Calculated properties

Task: estimate the rev-vdW-DF2//r²SCAN+rVV10 result for α-cristobalite SiO2(101) with 4.9 Si-CH3 per nm² and adsorbed Si2H6 (coverage 0.61 per nm², intact) (remark: not checked against measurements).
Answer: adsorbate binding energy Eb (more negative = stronger binding) -0.26 eV